First-principles data

the gas-phase ion-pair formation e⁻ + SnCl3(O2CH) → SnCl3⁻ + O2CH⁺ (rearranged) + e⁻ | ωB97M-V//ωB97X-D3(BJ) (remark: not checked against measurements) | thermochemical threshold energy at 0 K: 7.01 eV
gas-phase dissociative electron attachment e⁻ + MoEtCl3 → MoCl3⁻ + C2H5 | r2SCAN-D4//ωB97X-D3(BJ) (remark: not checked against measurements) | thermochemical threshold energy at 0 K: -0.11 eV
the gas-phase dissociative electron attachment e⁻ + CHF2CF2 → C2F4⁻ + H, parent molecule: 1,1,2,2-tetrafluoroethyl radical | r2SCAN-D4//ωB97X-D3(BJ) (remark: not checked against measurements) | thermochemical threshold energy at 0 K: 2.12 eV
dipolar dissociation (DD) channel e⁻ + GaH3(C2H4) → H⁻ + [GaH2(C2H4)]⁺ + e⁻ (gas phase) | r2SCAN-D4//ωB97X-D3(BJ) (remark: not checked against measurements) | thermochemical threshold energy at 0 K: 8.87 eV
gas-phase dissociative ionization e⁻ + Si(NMe2)2(OH) → Si(NMe2)(OH) + NMe2⁺ + 2 e⁻ | B2GP-PLYP-D3(BJ)//ωB97X-D3(BJ) (remark: not checked against measurements; a ground state's spin is unsure; the ion is taken intact, though it has a lower isomer) | thermochemical threshold energy at 0 K: 10.69 eV
gas-phase dissociative electron attachment e⁻ + MoCp2(OMe)2 → MoCp(OMe)2⁻ + Cp | B2GP-PLYP-D3(BJ)//ωB97X-D3(BJ) (remark: not checked against measurements) | thermochemical threshold energy at 0 K: 1.96 eV
gas-phase ion-pair formation e⁻ + Ir(acac) → Ir⁺ + acac⁻ + e⁻, acac: acetylacetonato | PBE0-D3(BJ)//ωB97X-D3(BJ) (remark: not checked against measurements; includes a large, rough spin-orbit shift; a ground state's spin is unsure) | thermochemical threshold energy at 0 K: 9.32 eV
the gas-phase ion-pair formation e⁻ + Ru(Me-amd)(CO) → Ru(Me-amd)⁻ + CO⁺ + e⁻, Me-amd: N,N'-dimethylacetamidinato | PBE0-D3(BJ)//ωB97X-D3(BJ) (remark: not checked against measurements) | thermochemical threshold energy at 0 K: 16.21 eV
the gas-phase dissociative electron attachment e⁻ + Sn(CH2tBu)Cl3 → Sn(CH2tBu)Cl2⁻ + Cl | PBE0-D3(BJ)//ωB97X-D3(BJ) (remark: not checked against measurements) | thermochemical threshold energy at 0 K: 0.74 eV
gas-phase negative ion formation via e⁻ + ScCl3(OH2) → ScCl2(OH2)⁻ + Cl | PBE0-D3(BJ)//ωB97X-D3(BJ) (remark: not checked against measurements) | thermochemical threshold energy at 0 K: 4.22 eV
the gas-phase dissociative ionization e⁻ + MnOCl2 → MnOCl + Cl⁺ + 2 e⁻ | B2GP-PLYP-D3(BJ)//ωB97X-D3(BJ) (remark: not checked against measurements; spin-contaminated) | thermochemical threshold energy at 0 K: 15.17 eV
gas-phase electron-impact dissociative ionization e + Ge(O)H → GeO⁺ + H + 2e | CCSD(T)//ωB97X-D3(BJ) (remark: not checked against measurements) | thermochemical threshold energy at 0 K: 11.63 eV
the gas-phase dissociative ionization e⁻ + Hf(NH2)3 → Hf(NH2)2⁺ + NH2 + 2 e⁻ | PBE0-D3(BJ)//ωB97X-D3(BJ) (remark: not checked against measurements) | thermochemical threshold energy at 0 K: 10.49 eV
gas-phase dissociative electron attachment e⁻ + GaMe(NH2)2 → Ga(NH2)2⁻ + CH3 | PBE0-D3(BJ)//ωB97X-D3(BJ) (remark: not checked against measurements) | thermochemical threshold energy at 0 K: 1.91 eV
the gas-phase dissociative electron attachment e⁻ + LaCl3(NHMe2) → LaCl2(NHMe2)⁻ + Cl | PBE0-D3(BJ)//ωB97X-D3(BJ) (remark: not checked against measurements) | thermochemical threshold energy at 0 K: 4.90 eV
gas-phase dissociative electron attachment e⁻ + TiCl3(NHtBu) → TiCl2(NHtBu)⁻ + Cl | ωB97M-V//ωB97X-D3(BJ) (remark: not checked against measurements) | thermochemical threshold energy at 0 K: 2.58 eV